Computed values

We ran r²SCAN on an additional H atom in a-Ta36Si14N50 (in one cell, at the most stable site, with nearby atoms Ta 1.85, Ta 1.86, N 2.39 Å away) (remark: a learned potential made the glass) and found that its lowest of the three H vibrational frequencies with host atoms fixed is 936 cm-1, its partial-Hessian vibrational frequency (only the H atom displaced, middle of three modes) is 1305 cm-1 and its ν_max of the three H modes (host fixed) is 1652 cm-1.

We ran rev-vdW-DF2 on interstitial H in the Ir(100) subsurface (energetically most favourable site 2.15–4.3 Å into the slab, at 1.7 H atoms per square nanometre) (remark: the real surface reconstructs, unlike this one) and found that its lowest of the three vibrational frequencies of H (host atoms fixed) is 363 cm-1, its intermediate frequency among the three frozen-host vibrational modes of the hydrogen atom is 399 cm-1 and its H local vibrational mode (LVM) frequency, highest of three, host frozen is 433 cm-1.

When interstitial H in the Cu(111) subsurface (H coverage 9.9 atoms/nm² (5 per cell), most weakly bound atom at its most stable subsurface site within 2.15 Å of the surface, the rest staying adsorbed) is calculated with rev-vdW-DF2, the lowest of the three vibrational frequencies of H (host atoms fixed) is 637 cm-1, the intermediate frequency among the three frozen-host vibrational modes of the hydrogen atom is 652 cm-1 and the H local vibrational mode (LVM) frequency, highest of three, host frozen is 784 cm-1.

When interstitial H in the Ru(0001) subsurface (H coverage 15.7 atoms/nm² (9 per cell), most weakly bound atom at its most stable site 2.15–4.3 Å below the surface, the rest staying adsorbed) is calculated with rev-vdW-DF2, the lowest of the three vibrational frequencies of H (host atoms fixed) is 872 cm-1, the intermediate frequency among the three frozen-host vibrational modes of the hydrogen atom is 945 cm-1 and the H local vibrational mode (LVM) frequency, highest of three, host frozen is 946 cm-1.